Computed values

| formula | theory | result |
|---|---|---|
| amorphous Ti₀.₅₀(Si,Ge)0.50 contact to Si₀.₅Ge₀.₅ with Sb substituting for Si in the film (site 5 of sample 21, neighbours: 7 Ti, 1 Ge) | HSE06 + spin-orbit coupling | segregation energy E_seg from the bulk -1.41 eV; change in n-type Schottky barrier height 0.110 eV |
| Se-doped a-Ti₀.₅₀Si₀.₅₀/Si contact sample 11 (dopant on Si site 3, layer 1, coordination: 6 Ti + 2 Si) | HSE06 + spin-orbit coupling | segregation energy E_seg from the bulk -2.15 eV; change in n-type Schottky barrier height -0.0411 eV |
| In-doped a-Ti₀.₃₃(Si,Ge)0.67/Si₀.₅Ge₀.₅ interface (sample 2, dopant on Si site 2 in layer 1, coordination 1 Ti + 2 Ge + 2 Si) | HSE06 + spin-orbit coupling | segregation energy E_seg from the bulk -0.81 eV; change in n-type Schottky barrier height -0.00579 eV |
| Ga-on-Ge defect in atomic layer 3 (site 3, next to 2 Ge and 2 Si atoms) of the Si₀.₅Ge₀.₅/amorphous Ti₀.₅₀(Si,Ge)0.50 junction, sample 10 | PET-MAD (a learned potential, unrelaxed) | segregation energy E_seg from the bulk 0.0529 eV |
| B_Si at the a-Ti₀.₅₀(Si,Ge)0.50/Si₀.₅Ge₀.₅ contact (sample 6, plane 3, site 1, neighbours: 2 Ge, 2 Si) | HSE06 + spin-orbit coupling | segregation energy E_seg from the bulk -0.534 eV; change in n-type Schottky barrier height 0.416 eV |
| oxygen on two atomic layers of tungsten supported on the (110) face of vanadium | PET-MAD (a learned potential) | adsorption energy of oxygen at a coverage of 1/4 ML -4.65 eV; E_ads(O) from 1/4 to 1/2 ML -4.76 eV; differential O chemisorption energy (1/2 → 1 ML) -4.16 eV; frequency of the oxygen vibration normal to the surface at 1/4 ML coverage 548 cm^-1 |
| atom of antimony inserted among 4 Zr and 5 Si neighbours in a void of the amorphous Zr₀.₅₀Si₀.₅₀ contact film on Si (sample no. 2, site no. 2) | r2SCAN (VASP, relaxed) | segregation energy E_seg from the bulk -1.14 eV; change in n-type Schottky barrier height -0.00393 eV; ΔV (doped − undoped) 19.5 Å^3 |
| Mo Σ3(112) grain boundary with S substituted at the tight site | LDA (SIESTA, on a learned potential's structure, single-ζ) | specific resistance 1.259 fΩ m² |
| oxygen on a monolayer of Al on Cu on Pt(111) at -0.5% strain | PET-MAD (a learned potential) | adsorption energy of oxygen at a coverage of 1/4 ML -5.23 eV; E_ads(O) from 1/4 to 1/2 ML -5.60 eV; differential O chemisorption energy (1/2 → 1 ML) -6.32 eV; frequency of the oxygen vibration normal to the surface at 1/4 ML coverage 447 cm^-1 |
| Si jump along the Si(IV)–O–Si(IV) linkage in the amorphous SiO₂ network (model G, crossing no. 21, Si–O–Si angle of 130°) | r2SCAN (VASP, relaxed, test path: True) | E_f (relative to the atom in c-Si) 3.09 eV; migration barrier 2.52 eV |
| P_Si at the a-Ti₀.₅₀Si₀.₅₀/Si interface (wide sample 6, layer 1, site 5, nearest neighbors: 1 Ti, 4 Si) | r2SCAN | ΔV (doped − undoped) -4.04 Å^3; energy retained once the dopant has been removed 0.0010 eV; abs(ΔV) remaining after removal of the dopant 0.037 Å^3 |
| Ru (101̄3) GB with O interstitials at sites 1 and 3 | r2SCAN | per-defect segregation energy -1.71 eV; γGB -1.66 J/m²; excess volume per unit area 0.889 Å; specific resistance 0.842 fΩ m² |